roquesite (CuInS<sub>2</sub>), (110) face, film thickness 9.9 Å
functional: PBE+D3
remark: doubtful: it includes the strain energy of another functional's geometry
specific surface energy: 0.66 J/m2

Si<sub>2</sub>GeN<sub>4</sub>(010) slab (No. 11), film thickness 5.9 Å
functional: PBE
remark: doubtful: it includes the strain energy of another functional's geometry
specific surface energy: 2.31 J/m2

TiNb<sub>2</sub>N<sub>3</sub>(010) slab (No. 63), film thickness 7.6 Å
functional: r²SCAN+SOC
remark: doubtful: it includes the strain energy of another functional's geometry
specific surface energy: 2.21 J/m2

ordered W<sub>0.5</sub>Mo<sub>0.5</sub>Si<sub>2</sub>(110) slab (No. 67), film thickness 3.9 Å
functional: WC
remark: doubtful: it includes the strain energy of another functional's geometry
specific surface energy: 2.71 J/m2

CsCl-type LiAg (Pm-3m), (110) surface, 8.9 Å film
functional: SevenNet-0 (machine-learned potential)
specific surface energy: 0.54 J/m2

ordered ZnSe<sub>0.5</sub>Te<sub>0.5</sub>(11-20) slab (No. 156), film thickness 6.3 Å
functional: PET-OMat-S (machine-learned potential)
specific surface energy: 0.21 J/m2

ZrGe2 (Cmcm), (001) surface, 7.5 Å film
functional: PET-MAD-S 1.6 (machine-learned potential)
specific surface energy: 1.31 J/m2

ordered Nb<sub>0.5</sub>Ta<sub>0.5</sub>C(110) slab (No. 123), film thickness 4.4 Å
functional: PBEsol
specific surface energy: 1.95 J/m2

white tin (Sn), (001) face, film thickness 8.7 Å
functional: r²SCAN+rVV10
remark: doubtful: it includes the strain energy of another functional's geometry
specific surface energy: 0.78 J/m2
experimental value: Sn (I41/amd): mean surface energy 0.685 J/m² (at the melting point)

TiGe<sub>2</sub>O<sub>6</sub>(001) slab (No. 5), film thickness 17.3 Å
functional: RPBE
remark: doubtful: it includes the strain energy of another functional's geometry
specific surface energy: 0.76 J/m2

NaCl-type CrTe(001) slab, film thickness 11.4 Å
functional: PBE
specific surface energy: 0.30 J/m2

ordered PbS<sub>0.8</sub>Se<sub>0.2</sub>(100) slab (No. 12), film thickness 12.3 Å
functional: revTPSS
remark: doubtful: it includes the strain energy of another functional's geometry
specific surface energy: 0.45 J/m2